| formula | case | functional | result |
|---|---|---|---|
| bare (10-10)-oriented AlN surface | recoil ejection of N from the surface, one trajectory with 12.51 eV imparted along the outward normal to N lying 0.84 Å below the uppermost atom and held to the surface by 4 N-Al bonds, 0.93 nm² surface cell at 0 K | r2SCAN molecular dynamics | upward displacement of the N atom at 4.18 fs 0.54 angstrom; upward displacement of the N atom at 8.67 fs 1.07 angstrom; upward displacement of the N atom at 12.77 fs 1.52 angstrom; upward displacement of the N atom at 18.54 fs 2.04 angstrom; upward displacement of the N atom at 25.34 fs 2.58 angstrom; upward displacement of the N atom at 32.28 fs 3.01 angstrom |
| rearranged form of bare β-Si3N4(0001) | recoil ejection of N from the surface, kick 50° from the outward normal at a random open azimuth to the N atom, which has 2 N-Si bonds to the surface and is outermost, 1.50 nm² cell at 0 K, one trajectory after a recoil of 10.76 eV | r2SCAN molecular dynamics | upward displacement of the N atom at 6.85 fs 0.52 angstrom; upward displacement of the N atom at 15.08 fs 1.01 angstrom; upward displacement of the N atom at 28.74 fs 1.50 angstrom; upward displacement of the N atom at 53.35 fs 2.03 angstrom |